Task: estimate the hybrid DFT (HSE06) result for orthorhombic Pb2HgCl6 (Pmc21).
Answer: computed band gap 3.40 eV

Q: What does hybrid DFT (HSE06) give for CsLiCl2 (P-4m2)?
A: The computed band gap is 6.81 eV.

Task: estimate the hybrid DFT (HSE06) result for Cu2FeSnS4 (I-42m).
Answer: computed band gap 1.52 eV
As measured, Cu2FeSnS4 (I-42m) has a band gap of 1.5 eV.

Q: What does hybrid DFT (HSE06) give for HfO2 (P42/nmc)?
A: The computed band gap is 6.34 eV.
In experiments on HfO2 (phase not stated), the band gap is 5.9 eV.

Q: What does DFT (r2SCAN) give for cubic EuIrAgH6 (F-43m)?
A: The computed band gap is 0.15 eV.

Task: estimate the r2SCANh result for orthorhombic CdGa2GeN4 (Pmn21).
Answer: computed band gap 2.54 eV

Task: estimate the hybrid DFT (HSE06) result for LiLuGe2O6 (R3).
Answer: computed band gap 6.10 eV

Q: What does r2SCAN+D4 give for orthorhombic Bi6O13 (Imm2)?
A: The computed band gap is 0.95 eV.

Q: What does r2SCAN0 give for α-NaAlO2?
A: The computed band gap is 8.33 eV.

Task: estimate the DFT (r2SCAN) result for tetragonal BaPbMgF6 (I4mm).
Answer: computed band gap 5.30 eV

Task: estimate the DFT-PBE result for hexagonal V12S7 (P-6).
Answer: computed band gap 0.00 eV

Task: estimate the DFT (r2SCAN) result for BaPrFe2O6 (I4/mmm) (remark: 4f levels left out).
Answer: computed band gap 0.00 eV

Task: estimate the hybrid DFT (HSE06) result for orthorhombic Ra2HgBi2 (Ibam).
Answer: computed band gap 0.31 eV

Q: What does DFT (r2SCAN) give for tetragonal Rh3IrAl4 (I4/mmm)?
A: The computed band gap is 0.00 eV.

Task: estimate the hybrid DFT (HSE06) result for monoclinic LiCaC2N (Cm).
Answer: computed band gap 3.22 eV

Task: estimate the hybrid DFT (HSE06) result for tetragonal Cs2PdI2Cl4 (I4/mmm).
Answer: computed band gap 1.52 eV